First-principles data

MgCd₂STe₂(010) surface [#44], 13.2 Å film by PBEsol -> electron affinity (EA) 4.02 eV
monoclinic Y₂O₃, Y-site Gd (site 2 of 3), 1 in 18 by OFR2 -> net spin magnetisation per cell 7 μB, maximum local spin moment 6.641 μB
MgTiPt6 [P4/mmm] by HSE06 -> density of states N(E) averaged over approximately E_F ± 0.4 eV 0.475 states/eV per atom
Sc2Au3Ag, (110) film, about 12 Å thick, with Zn for the outermost Ag by HSE06 -> computed energy band gap 0.00 eV
ZrCuGaSe₃(010) surface [#63], 13.4 Å film by HSE06 -> ionization potential (IP) 5.01 eV
Mg₅Pd₂Cu [#55], Mg-site Ca (13-fold site), 1 in 20 by SG4 (remark: doubtful: it includes the strain energy of another functional's geometry) -> substitution energy E_sub 0.53 eV
MgBe₂Te₃ [#9], Be-site Au (site 1 of 2), 1 in 12 by r2SCAN -> lattice parameter along the a axis 7.271 Å, b-axis lattice constant 12.72 Å, lattice parameter c 7.280 Å, mean dopant–neighbour distance over the 4 closest atoms 2.717 Å, volumetric strain based on volume per atom 1.592 %
Mg₂InCr₃S₈ [#166] by r2SCAN (remark: not the ground state) -> maximum local spin moment 2.921 μB
Ru₂Si [#12] by HSE06 -> density of states N(E) averaged over approximately E_F ± 0.4 eV 0.451 states/eV per atom
YRhSb(110) surface [#216], 11.4 Å film by PET-OMat-S (machine-learned potential) -> surface formation energy 0.96 J/m2
InGaAl₃Sb₅(112̄0) surface [#160], 8.8 Å film by HISS -> computed lowest direct band-gap energy E_dir 1.950 eV
LuAuAl [P31m], neutral Al interstitial, 27-atom cell, from the pure elements by HSE06 (remark: doubtful: it includes the strain energy of another functional's geometry) -> defect formation energy 2.80 eV
ordered ReS₁.₅Se₀.₅ [#2], free-standing 2D crystal, 1 layer by N12-SX -> ionization potential (IP) 6.05 eV
NiB₄ [#166] by PET-OMat-S (machine-learned potential) -> lowest zone-centre optic mode frequency (negative when imaginary) 265.6 cm-1
TiCu2Al [Fm-3m], Ag substituting for Cu, 1 in 16 by PBEsol -> substitution energy E_sub 0.63 eV
La₄Zn₃Ga(112̄0) surface [#166], 10.4 Å film by HISS (remark: doubtful: it includes the strain energy of another functional's geometry) -> surface formation energy 0.81 J/m2
La4MnOSe6 [P63mc], Sr substituting for La (site 1 of 2), 1 in 8 by mTASK -> net spin magnetisation per cell 9 μB, maximum local spin moment 4.538 μB
SrMn₂F₆ [#162], neutral F vacancy, 27-atom cell by HSE06 (remark: doubtful) -> computed width of the largest electronic gap close to E_F 2.058 eV
Y₂ScAlO₆(010) surface [#14], 11.1 Å film by HSE12 -> electron affinity (EA) 1.92 eV
CaMg2Cu2 [C2/m], neutral Mg-on-Cu antisite, 45-atom cell by PBEsol -> density of states N(E) averaged over approximately E_F ± 0.4 eV 0.457 states/eV per atom
MnAlSi [I4mm] by PBEsol -> bulk modulus B 182 GPa
Al₂NP(110) surface [#26], 6.0 Å film by r²SCAN+D3(BJ)-ATM -> ionization potential (IP) 5.76 eV
Sn₄GeS₄Se₆ [#156], neutral Se on the Sn site (site 2 of 4), 45-atom cell, from the pure elements by r²SCAN+D3(BJ)-ATM -> defect formation energy 1.84 eV
Sr₂CuGe₂(010) surface [#12], 8.7 Å film by vdW-DF3-opt2 -> computed energy band gap 0.00 eV
Al₅P₂As₂Sb [#8], P-site Te (site 1 of 2), 1 in 10 by r2SCAN -> lattice parameter along the a axis 13.38 Å, b-axis lattice constant 4.051 Å, lattice parameter c 9.896 Å, mean dopant–neighbour distance over the 4 closest atoms 2.704 Å, volumetric strain based on volume per atom 1.206 %
In₂SSeTe [#8] by rVV10 -> density of states N(E) averaged over approximately E_F ± 0.2 eV 0.298 states/eV per atom
Pd5CuIn2 [Pbam], Pt substituting for Cu, 1 in 4 by PBEsol -> density of states N(E) averaged over approximately E_F ± 0.4 eV 0.576 states/eV per atom
CaC2-type CeC₂ by MS1 -> computed energy band gap 0.00 eV; vs observed: band gap = 0 eV (CaC2 type, metallic, no gap)
Sr₆PdZn [#163], Pd-site Co, 1 in 4 by HISS -> density of states N(E) averaged over approximately E_F ± 0.4 eV 0.744 states/eV per atom
CoGeTe [#61], neutral Te on the Ge site, 24-atom cell by optPBE-vdW -> computed energy gap between occupied and unoccupied states 0.000 eV
La9In3C2 [P-3m1] by r2SCAN -> lattice parameter along the a axis 7.326 Å, lattice parameter c 9.032 Å
BaPd₂Al [#166], Al-site Zn, 1 in 8 by LDA -> density of states N(E) averaged over approximately E_F ± 0.4 eV 0.437 states/eV per atom